Simulation summary

* Sr3TeS2 (Immm, orthorhombic), gadolinium at the strontium position, site 4i at 0 0 0.32, in the growth that favours it most: r2SCAN+rVV10 with HSE06 band edges (remark: further charges may be stable) formation energy with Fermi level in mid gap -0.39 eV
* BiSnSbO6 (P312, trigonal), tin-on-antimony antisite defect, in the growth that favours it most: r2SCAN with HSE06 band edges formation energy with Fermi level in mid gap 0.12 eV
* pyrochlore Sc2Si2O7 (Fd-3m, cubic), magnesium at the scandium position, in the growth that favours it most: r2SCAN with HSE06 band edges (remark: further charges may be stable) formation energy with Fermi level in mid gap -0.40 eV
* BaZnO2 (P3121), K on Ba's site, in the growth that favours it most: r2SCAN with HSE06 band edges formation energy with Fermi level in mid gap -0.05 eV
* BaSnF6 (R-3), Nb on Sn's site, in the growth that favours it most: r2SCAN with HSE06 band edges formation energy with Fermi level in mid gap -1.04 eV
* Ba5P2O2 (Ima2, orthorhombic), oxygen vacancy defect, site 4a at 0 0 0.4, in the growth that favours it most: r2SCAN+rVV10 with HSE06 band edges formation energy with Fermi level in mid gap 0.00 eV
* SnGeO4 (I41md), Cl on O's site, site 8b at 0 0.19 0.73, in the growth that favours it most: r2SCAN with HSE06 band edges (remark: further charges may be stable) formation energy with Fermi level in mid gap 1.32 eV
* cubic BaZrO3, hydrogen at an interstitial site, in the growth that favours it most: r2SCAN with HSE06 band edges formation energy with Fermi level in mid gap 0.80 eV
* alpha-Y2TiO5, holmium at the yttrium position, site 4c at 0.12 0.25 0.22, in the growth that favours it most: r2SCAN with HSE06 band edges formation energy with Fermi level in mid gap 0.00 eV
* orthorhombic-I ZrO2, scandium at the zirconium position, in the growth that favours it most: r2SCAN with HSE06 band edges formation energy with Fermi level in mid gap -0.03 eV
* BaMgO2 (Cmcm, orthorhombic), chromium at the magnesium position, in the growth that favours it most: r2SCAN with HSE06 band edges formation energy with Fermi level in mid gap -0.40 eV
* BaGe2O5 (Cmce), interstitial Ba, in the growth that favours it most: r2SCAN with HSE06 band edges formation energy with Fermi level in mid gap 6.38 eV